| compound | symmetry | theory | result |
|---|---|---|---|
| monoclinic Co2O(PO4) | No. 15 | r²SCAN+U | 1D u_rms(Co) at 298 K 0.071 Å; 1D u_rms(P) at 298 K 0.059 Å; 1D u_rms(O) at 298 K 0.084 Å |
| monoclinic Al7BN8 | No. 8 | DFT-r2SCAN | 1D u_rms(Al) at 298 K 0.055 Å; 1D u_rms(B) at 298 K 0.065 Å; 1D u_rms(N) at 298 K 0.058 Å |
| BiSb2Te3 | P-3m1 | r²SCAN+rVV10 | 1D u_rms(Bi) at 298 K 0.121 Å; 1D u_rms(Sb) at 298 K 0.121 Å; 1D u_rms(Te) at 298 K 0.107 Å |
| Sr2Ge | Fm-3m | DFT-r2SCAN | 1D u_rms(Sr) at 298 K 0.121 Å; 1D u_rms(Ge) at 298 K 0.107 Å |
| h-boron nitride | - | r²SCAN+rVV10 | 1D u_rms(B) at 298 K 0.081 Å; 1D u_rms(N) at 298 K 0.085 Å |
| tetragonal Nb3Ga2 | No. 127 | DFT-r2SCAN | 1D u_rms(Nb) at 298 K 0.061 Å; 1D u_rms(Ga) at 298 K 0.062 Å |
| orthorhombic Y3Pd | No. 62 | DFT-r2SCAN | 1D u_rms(Y) at 298 K 0.106 Å; 1D u_rms(Pd) at 298 K 0.118 Å |
| monoclinic K4Mo2O6S2·3H2O | No. 15 | DFT-r2SCAN | 1D u_rms(K) at 298 K 0.168 Å; 1D u_rms(Mo) at 298 K 0.136 Å; 1D u_rms(O) at 298 K 0.178 Å; 1D u_rms(H) at 298 K 0.217 Å; 1D u_rms(S) at 298 K 0.168 Å |
| monoclinic Ba2EuNbO6 | No. 15 | DFT-r2SCAN | 1D u_rms(Ba) at 298 K 0.095 Å; 1D u_rms(Eu) at 298 K 0.066 Å; 1D u_rms(Nb) at 298 K 0.061 Å; 1D u_rms(O) at 298 K 0.115 Å |
| orthorhombic LaInS3 | No. 62 | DFT-r2SCAN | 1D u_rms(La) at 298 K 0.090 Å; 1D u_rms(In) at 298 K 0.092 Å; 1D u_rms(S) at 298 K 0.090 Å |
| trigonal Mg2Ga2Se4S | No. 164 | r²SCAN+rVV10 | 1D u_rms(Mg) at 298 K 0.118 Å; 1D u_rms(Ga) at 298 K 0.105 Å; 1D u_rms(Se) at 298 K 0.105 Å; 1D u_rms(S) at 298 K 0.099 Å |
| tetragonal Cs2CaF4 | No. 139 | DFT-r2SCAN | 1D u_rms(Cs) at 298 K 0.136 Å; 1D u_rms(Ca) at 298 K 0.098 Å; 1D u_rms(F) at 298 K 0.153 Å |
| monoclinic copper selenite | No. 14 | r²SCAN+rVV10 | 1D u_rms(Cu) at 298 K 0.095 Å; 1D u_rms(Se) at 298 K 0.085 Å; 1D u_rms(O) at 298 K 0.105 Å |
| cubic Na8TiAs4 | No. 227 | DFT-r2SCAN | 1D u_rms(Na) at 298 K 0.152 Å; 1D u_rms(Ti) at 298 K 0.095 Å; 1D u_rms(As) at 298 K 0.110 Å |
| orthorhombic Ag2GaSbS4 | No. 31 | DFT-r2SCAN | 1D u_rms(Ag) at 298 K 0.172 Å; 1D u_rms(Ga) at 298 K 0.114 Å; 1D u_rms(Sb) at 298 K 0.125 Å; 1D u_rms(S) at 298 K 0.124 Å |
| triclinic FrCmCl4 | No. 2 | r²SCAN+rVV10 | 1D u_rms(Fr) at 298 K 0.167 Å; Cm RMS displacement per Cartesian direction at 298 K 0.126 Å; 1D u_rms(Cl) at 298 K 0.155 Å |